{"compound": "BaY2O4", "space_group": "Pnma", "method": "a fit to the RPA's screening (on r²SCAN's bands)", "inverse screening length [Å⁻¹]": 1.40}
{"compound": "farringtonite Mg3(PO4)2", "space_group": "P21/c", "method": "an optimally tuned hybrid", "computed electronic band gap [eV]": 9.44}
{"compound": "Y16Hf15GeO56", "space_group": "R-3m", "method": "r2SCAN meta-GGA", "atomic volume [A^3/atom]": 12.9}
{"compound": "CaNbN2", "space_group": "R-3m", "method": "r2SCAN meta-GGA", "degree of elongation of the equilibrium particle shape": 1.07, "flatness of the minimum-surface-energy crystal shape": 1, "surface area fraction of the dominant form on the equilibrium crystal shape [%]": 100, "mean surface energy of the equilibrium morphology [J/m^2]": 0.88, "formation energy of a 5 nm nanoparticle [eV/atom]": -1.277, "ECS sphericity": 0.81}